Calculations on ZrPt2Cu in I4/mmm with RPA@r²SCAN yield a formation energy of -0.87 eV per atom.
With OFR2, we obtain for orthorhombic V2RuPt in #65 (remark: doubtful: it includes the strain energy of another functional's geometry) a formation energy of -0.43 eV per atom.
Calculations on rhombohedral Ti2Ta2Ru2Co3Ni3 in #160 with GGA-PBEsol yield a formation energy of -0.27 eV per atom.
With rev-vdW-DF2, we obtain for cubic CaRhAs in #198 (remark: doubtful: it includes the strain energy of another functional's geometry) a formation energy of -0.82 eV per atom.
Calculations on trigonal AgSc2AlO5 in #156 with rev-vdW-DF2 yield a formation energy of -2.74 eV per atom.
Calculations on rhombohedral Ti3Nb3Pd2 in #155 with PET-OMat-S (machine-learned potential) yield a formation energy of -0.28 eV per atom.
With HSE06 hybrid DFT, we obtain for monoclinic Sc4SbTe3 in #13 (remark: doubtful: it includes the strain energy of another functional's geometry) a formation energy of -1.23 eV per atom.
Calculations on Zr5CrN6 in C2/m with vdW-DF2 (remark: not the ground state; doubtful: it includes the strain energy of another functional's geometry) yield a formation energy of -1.40 eV per atom.
With RPA@r²SCAN, we obtain for monoclinic ScSeF in #12 a formation energy of -2.79 eV per atom.
Calculations on TaPd7 in C2/m with SevenNet-l3i5 (machine-learned potential) yield a formation energy of -0.32 eV per atom.
Calculations on tetragonal Au2InBi in #123 with r2SCAN meta-GGA yield a formation energy of -0.08 eV per atom.
Calculations on rhombohedral CdPb4S4Se in #160 with TPSS (remark: doubtful: it includes the strain energy of another functional's geometry) yield a formation energy of -0.56 eV per atom.
Calculations on orthorhombic Fe4Ni3Pt2 in #44 with MACE-MPA-0 (machine-learned potential) yield a formation energy of -0.11 eV per atom.
With r²SCAN+D3(BJ), we obtain for monoclinic RnF3 in #14 a formation energy of -0.94 eV per atom.
With MS2, we obtain for trigonal Bi4As2Te3 in #164 (remark: doubtful: it includes the strain energy of another functional's geometry) a formation energy of -0.10 eV per atom.
With BEEF-vdW, we obtain for orthorhombic U3O8 in #65 (relaxed from Cmmm) (remark: doubtful: it includes the strain energy of another functional's geometry) a formation energy of -3.26 eV per atom. Experimentally, U3O8 (α, Amm2) has a formation enthalpy of -3574.8 kJ/mol (298 K).
With HSE06 hybrid DFT, we obtain for trigonal GaIn3N3As in #156 (remark: doubtful: it includes the strain energy of another functional's geometry) a formation energy of 0.06 eV per atom.
With MACE-MPA-0 (machine-learned potential), we obtain for orthorhombic Cu5Hg in #65 a formation energy of 0.10 eV per atom.
Calculations on Sc2Sb2Se3Te3 in Imm2 with PET-OMat-S (machine-learned potential) yield a formation energy of -0.59 eV per atom.
With GGA-PBEsol, we obtain for orthorhombic In4PAs3 in #38 a formation energy of -0.19 eV per atom.
Calculations on In4AlSb5 in R-3m with GGA-PBEsol yield a formation energy of 0.01 eV per atom.
With r2SCAN meta-GGA, we obtain for tetragonal Sc3Mn2Pd in #123 (remark: doubtful: it includes the strain energy of another functional's geometry) a formation energy of -0.27 eV per atom.
Calculations on trigonal Ta2VSiC4 in #156 with r2SCAN meta-GGA yield a formation energy of -0.09 eV per atom.
With PET-MAD-S 1.6 (machine-learned potential), we obtain for tetragonal Ag2CuAlTe4 in #82 a formation energy of -0.23 eV per atom.